Calculated properties

r2SCAN+rVV10 run on La3SbTe2 (Immm) finished: average atomic basin volume of lanthanum from Bader analysis = 24.7 Å3, average atomic basin volume of antimony from Bader analysis = 44.3 Å3, average atomic basin volume of tellurium from Bader analysis = 43.2 Å3
r²SCAN run on Zr5Sn3Te (P6_3/mcm, hexagonal) finished: average atomic basin volume of zirconium from Bader analysis = 17.3 Å3, average atomic basin volume of tin from Bader analysis = 30.1 Å3, average atomic basin volume of tellurium from Bader analysis = 26.1 Å3
r²SCAN run on LaGe3 (Cmcm, orthorhombic) finished: average atomic basin volume of lanthanum from Bader analysis = 22.5 Å3, average atomic basin volume of germanium from Bader analysis = 23.5 Å3
r2SCAN+rVV10 run on La5GeBi2 (Pnma, orthorhombic) finished: average atomic basin volume of lanthanum from Bader analysis = 27.9 Å3, average atomic basin volume of germanium from Bader analysis = 35.1 Å3, average atomic basin volume of bismuth from Bader analysis = 43.6 Å3